Computed values

| Crystal | Case | Method | Remark | Result |
|---|---|---|---|---|
| bare TiN(100) | reaction Mo(MeCp)(CO)2(NO) → Mo(MeCp)(CO)2* + NO* (Mo(MeCp)(CO)2(NO) = dicarbonyl(methylcyclopentadienyl)(nitrosyl)molybdenum), 1.16 nm² cell | r2SCAN+rVV10 | not checked against measurements | ΔE, separated reactants → adsorbed products, annealed surface -1.98 eV |
| Si(001)-(2×1), bare except at the reaction site | reaction SiH2Cl* → SiHCl* + H* (decomposition of an adsorbed fragment; the group's H moves to a surface Si atom that is three or more bonds from its site, and its Si atom bonds to a surface Si atom that is two bonds from its site) at the two atoms of one dimer (Si-SiH2Cl and Ge-Cl), lateral cell area of 2.36 nm² | RPBE//r2SCAN+rVV10 | not checked against measurements; a bare dimer is flat rather than buckled in some state | energy change of the reaction -0.21 eV; energy of reaction to the product, lowest-energy site found -0.63 eV |
| F atom transfer from adsorbed SiClF2 to the Si-terminated Mo3Si(110) surface, leaving SiClF* | - | r2SCAN+rVV10//rev-vdW-DF2 | not checked against measurements | surface reaction energy ΔE, each adsorbate in its own cell 0.46 eV |
| elementary step CH3NCH2* → CH2NCH2* + H* at the Hf/N-terminated (100) surface of HfN | - | optB88-vdW//rev-vdW-DF2 | not checked against measurements; the program warned about an electronic state | surface reaction energy ΔE, each adsorbate in its own cell 0.27 eV |
| clean Mo(110) | reaction MeSO3H → O3SMe* + H* (by O-H scission; MeSO3H = methanesulfonic acid), slab cell with a surface area of 1.12 nm² | RPBE//r2SCAN+rVV10 | not checked against measurements | ΔE, separated reactants → adsorbed products, annealed surface -2.00 eV |
| the reaction Ru(tmm)(CO)3* + O* → Ru(CH2C(CH)CH2)(CO)3* + OH* on Ru(10-11) | tmm: trimethylenemethane | optB88-vdW//rev-vdW-DF2 | this method puts whole depositions too far uphill | surface reaction energy ΔE, each adsorbate in its own cell -0.19 eV |
| elementary step Al(C2H5)2F* → Al(C2H5)2* + F* at the Al/Co-terminated (110) surface of CoAl | - | RPBE//rev-vdW-DF2 | this method puts whole depositions too far uphill | surface reaction energy ΔE, each adsorbate in its own cell 0.60 eV |
| F atom transfer from adsorbed SiCl2F2 to the Si-terminated Mo5Si3(110) surface, leaving SiCl2F* | - | RPBE//rev-vdW-DF2 | not checked against measurements | surface reaction energy ΔE, each adsorbate in its own cell -0.12 eV |
| *SiH3N(C(CH3)(NCH3))(CH3) dissociation to *Me-amd + *SiH3 on the Ni termination of δ-Ni2Si(100) (unit cell with b < a < c) | Me-amd: N,N'-dimethylacetamidinate | optB88-vdW//rev-vdW-DF2 | not checked against measurements | surface reaction energy ΔE, each adsorbate in its own cell -0.28 eV |
| Si4O5N2 (amorphous) | reaction Si-N + NH3 → Si-NH2 + H-N of one molecule with one Si-N bond, one representative scissile bond of 1.71 Å making angles of 113° and 119° at N, first shells: 1 O and 3 N around the attacked Si, 3 Si around the leaving N | r2SCAN+rVV10 | this method missed its lab check on reaction energies; a learned potential made the glass; the attacked bond doesn't fully break | Δ_rE relative to the infinitely separated molecule and glass, negative if exoergic 1.68 eV |
| formation of cyclo[CH2CH2CH2CH2CH2CH2CHCH]* and H* from cyclo[CH2CH2CH2CH2CH2CH2CH2CH]* on the Si termination of IrSi(011) (lattice constants b < a < c) | - | optB88-vdW//rev-vdW-DF2 | not checked against measurements | surface reaction energy ΔE, each adsorbate in its own cell 0.42 eV |
| clean W(110) | reaction C4H12NSi* + H2O → C4H13NSi + OH* at a full inhibitor layer of bis(dimethylamino)dimethylsilane (bound by SiMe2(NMe2)2 → SiC4H12N* + C2H6N*; 1.3 per nm²), slab cell with a surface area of 1.48 nm² | RPBE//r2SCAN+rVV10 | r2SCAN+rVV10 missed its lab check on layers' densities and losses | reaction energy from the separated reactants to the separated products -0.05 eV; ΔE, separated reactants → separated products, annealed surface -0.21 eV |
| α-cristobalite SiO2(101) with 4.9 single Si-OH groups per nm² | reaction O-SiMe2(NMe2)* + O → O-SiMe(NMe2)(CH2)* + OH (hydrogen abstraction by a radical; following O-H* + SiMe2(NMe2)2 → O-SiMe2(NMe2)* + HNMe2; the grafted Si is bonded to one O of the surface), lateral cell area of 1.63 nm² | r2SCAN+rVV10 | not checked against measurements | reaction energy from separated reactants to separated products 0.07 eV; ΔE_rxn from the separated reactants to the separated products, at the most favourable site found -0.19 eV |
| wurtzite CoO(0001) with 5.7 bridging OH per nm² (a model of cobalt's native oxide), carrying the product of MoCl5 → MoCl4* + Cl* | reaction MoCl4* + H2 → MoHCl3* + HCl, slab cell with a surface area of 1.40 nm² | rev-vdW-DF2//r2SCAN+rVV10 | not checked against measurements; other bonds change too; the precursor's own reaction is doubtful; this method nearly closes the oxide's gap | reaction energy before product desorption, relative to the separated reactants 0.50 eV; reaction energy from the separated reactants to the separated products 1.34 eV; energy of desorption of the volatile product 0.84 eV |
| the reaction CH3C(O)CHCHCHCH* + O* → CH3C(O)CHCHCHC* + OH* on Rh(211) | - | r2SCAN+rVV10//rev-vdW-DF2 | not checked against measurements; the slab's lower magnetic state isn't used | surface reaction energy ΔE, each adsorbate in its own cell -0.79 eV |
| Al(CH3)F2(ads) → AlF2(ads) + CH3(ads) on Al3Ti(110) with Al termination | - | optB88-vdW//rev-vdW-DF2 | this method puts whole depositions too far uphill | surface reaction energy ΔE, each adsorbate in its own cell 0.60 eV |
| reaction Ru(EtCp)2* + H* → Ru(EtCp)* + EtCpH* on Al-terminated RuAl(100) | EtCpH: 1-ethylcyclopentadiene | rev-vdW-DF2 | this method puts whole depositions too far uphill | surface reaction energy ΔE, each adsorbate in its own cell -1.80 eV |
| reaction N2* → 2 N* on Al-terminated θ-CuAl2(001) | - | RPBE//rev-vdW-DF2 | not checked against measurements; the surface itself rearranges | surface reaction energy ΔE, each adsorbate in its own cell -2.57 eV |
| Nb(110) with 3.3 Br per nm² on its terrace | etch step *NbBr3 + *Br → NbBr4(g) (the Nb is an adatom, and takes Br from the terrace), 1.23 nm² cell | r2SCAN+rVV10 | not checked against measurements; other bonds change too | reaction energy to the adsorbed products, before desorption 0.39 eV |
| amorphous SiOCN with 11% H (modelled as Si40O40N18C10H14) | reaction Si-C + NH3 → Si-NH2 + H-C of one molecule with one Si-C bond, lowest found in a search over such bonds | r2SCAN+rVV10 | this method missed its lab check on reaction energies; the glass is a bond-switching model | Δ_rE relative to the infinitely separated molecule and glass, negative if exoergic -2.58 eV |
| otherwise H-passivated 4H-SiC(000-1) surface with bilayer-high steps | reaction CH3* → CH2* + H* (decomposition of an adsorbed fragment; the group's H moves to a surface Si atom that is two bonds from its site) at two neighbouring atoms of a step's edge (Si-CH3 and bare Si), lateral cell area of 2.62 nm² | r2SCAN+rVV10 | not checked against measurements | energy change of the reaction 0.47 eV |
| H loss from Ta(NH2)Br5* to give Ta(NH)Br5* and H* on the N-terminated (10-11) facet of epsilon-TaN | - | rev-vdW-DF2 | this method puts whole depositions too far uphill | surface reaction energy ΔE, each adsorbate in its own cell -1.68 eV |
| formation of SiH2Cl* and Cl* from adsorbed SiH2Cl2 on (010)-oriented ScSi with Sc/Si surface termination (Miller indices for c < a < b) | - | rev-vdW-DF2 | not checked against measurements; the program warned about an electronic state | surface reaction energy ΔE, each adsorbate in its own cell -0.77 eV |
| CH3CH2CHC* → CH3CHCHC* + H* on C49 TiSi2(021) (Si-terminated, a < c < b setting) | - | r2SCAN+rVV10//rev-vdW-DF2 | not checked against measurements | surface reaction energy ΔE, each adsorbate in its own cell -0.23 eV |